Computed values

formula & space group & system & functional & bond distance r_Sb–Te (bond with the largest elongation, shear strain 5.2%) [Å] & bond distance r_Sb–Te (bond with the largest elongation, shear strain 5.7%) [Å] & bond distance r_Sb–Te (bond with the largest elongation, shear strain 6.1%) [Å] & bond distance r_Sb–Te (bond with the largest elongation, shear strain 7%) [Å] \\
\hline
rhombohedral antimony telluride (Sb₂Te₃) & R3̄m, No. 166 & tetradymite structure, (0001)[21̄1̄0] shear, other stresses relaxed & r2SCAN+rVV10 & 3.174 & 3.174 & 3.172 & 3.169 \\